| Crystal | Space group | System | Method | Result |
|---|---|---|---|---|
| Ga5N2PAs2 | R3m | (0001) plane strained biaxially by -2.4% | DFT (PBEsol) | volume 16.7 A^3/atom |
| FeNi2Al4 | I4/mmm | - | MACE-MPA-0 (machine-learned potential) | lowest zone-centre optic mode frequency (negative when imaginary) 80.87 1/cm |
| Mg5OSe4 | Immm | - | r2SCAN meta-GGA | volume 18.1 A^3/atom |
| ZrHfCrC | P-6m2 | - | DFT (PBEsol) | mass per unit volume 9.224 g cm⁻³; average nearest-neighbour interatomic distance 2.314 angstrom; a-axis length 3.068 angstrom; c 14.73 angstrom; average nearest-neighbor distance at the 12-coordinate Hf site 3.073 angstrom |